Simulation summary

| Crystal | System | Method | Remark | Result |
|---|---|---|---|---|
| InGaZnO₄ (R3m) containing 1.4×10²¹ cm⁻³ of Nb_In defects (11.1% of In sites) | periodically doped crystal, Ga and Zn segregated by layer, neutral dopants in a Cs configuration, cell held at the pristine r2SCAN size and shape, no spin-orbit interaction | LAK on r2SCAN geometries | not checked against measurements; another form is close in energy, and other methods may prefer it | mean energy of the second-lowest majority-spin Nb d level in the conduction band (above the valence band edge) 3.30 eV; bottom of the second-lowest majority-spin Nb d level in the conduction band (above the valence band edge) 3.28 eV; top of the second-lowest majority-spin Nb d level in the conduction band (above the valence band edge) 3.32 eV; filling of the second-lowest majority-spin Nb d level in the conduction band 0.0 %; share on Nb of the second-lowest majority-spin Nb d level in the conduction band 72 % |
| gas-phase DI channel e⁻ + InF₂I → 2e⁻ + InF₂⁺ + I | - | B2GP-PLYP-D3(BJ)//ωB97X-D3(BJ) | not checked against measurements | thermodynamic threshold (T = 0 K) 11.67 eV |